Calculated properties

PBEsol gives MnPd7 intermetallic in Fm-3m, No. 225 (on the lattice of MnFe7) (remark: doubtful: two programs disagree under PBEsol) an average DOS within approximately ±0.2 eV of the Fermi level of 1.083 states/eV per atom, a spin polarization P close to the Fermi level of 10.06 % and a maximum local spin moment of 2.881 Bohr magnetons.

r2SCAN gives PtNi5 intermetallic in P4/mmm, No. 123 an average DOS within approximately ±0.2 eV of the Fermi level of 1.302 states/eV per atom, a spin polarization P close to the Fermi level of -75.34 % and a maximum local spin moment of 0.824 Bohr magnetons.

PBEsol gives Mo2SiGe3 in Cm, No. 8 (remark: doubtful: the average over energy may be far from the value at the Fermi level itself, and can even change the other way) an average DOS within approximately ±0.2 eV of the Fermi level of 0.175 states/eV per atom.

PBEsol+SOC predicts that CaYCuAl intermetallic in F-43m, No. 216 has an average DOS within approximately ±0.2 eV of the Fermi level of 0.625 states/eV per atom and an avg. Fermi velocity vF of 4.534 10⁵ m/s.